CuTiZr (P4/nmm, tetragonal) by PBEsol -> C33 169.8 GPa, C44 59.89 GPa, Drude ħω_p (rms average over x, y and z) 3.697 eV, ħω_p,ab 3.943 eV, unscreened plasma frequency along c 3.147 eV, bulk resistivity × MFP, directional mean 14.07 10⁻¹⁶ Ω m²
AgCaSrP (F-43m, cubic) by MACE-MPA-0 (machine-learned potential) (remark: without LO-TO splitting) -> highest Γ-point phonon frequency 141 cm⁻¹
GaPSe4 (P-42c) by HSE06+D3 -> lowest ω_opt(Γ) (< 0 if imaginary) 37.14 cm⁻¹
Li2RuBr6 (R-3) by HSE06 (remark: doubtful: it includes the strain energy of another functional's geometry) -> E_f -1.02 eV/atom
YHSe2 (P21/m, monoclinic) by vdW-DF2 -> E_f -1.21 eV/atom
CdZnS2 (P3m1) by r2SCAN -> unit-cell parameter a 3.965 angstrom, unit cell dimension c 6.583 angstrom, D_calc 4.483 g cm⁻³, avg. NN distance rNN 2.386 angstrom, min. Zn–1NN distance 2.323 angstrom, maximum first-shell Zn–neighbour separation r_max 2.397 angstrom
GaCu2Zr (P4/mmm, tetragonal) by PET-OMAD-S (machine-learned potential) -> bulk elastic modulus 132 GPa
stannite-type InMn2CuSe4 (I-42m, tetragonal), (001) plane strained biaxially by -2.25% by r2SCAN+rVV10 -> highest spin magnetic moment among all atomic sites 4.311 Bohr magnetons, elastic strain energy 4.134 meV atom⁻¹, average in-plane stress (tensile positive) -1.228 GPa
wurtzite ZnS (P63mc) by HSE06 -> calculated smallest valence-to-conduction band gap at the same k-point 3.307 eV; vs measured: band gap = 3.91 eV (2H, 2 K, gap at Gamma)
Co3Fe2MnSi6 (C2/m, monoclinic) by PET-OMat-S (machine-learned potential) -> average volume per atom 10.7 A^3/atom
CdSnSeTe (P4mm, tetragonal) by PBEsol -> D_calc 6.744 g cm⁻³, avg. NN distance rNN 2.850 angstrom, unit-cell parameter a 4.162 angstrom, unit cell dimension c 6.221 angstrom, ⟨d⟩ from the Cd site to its 3 NNs 2.899 angstrom
SnGa2PtCa (Fmm2, orthorhombic) by r2SCAN -> density of states within about 0.4 eV of the Fermi energy 0.344 states/eV per atom, highest Γ-point phonon frequency of the simulation cell 218.1 cm⁻¹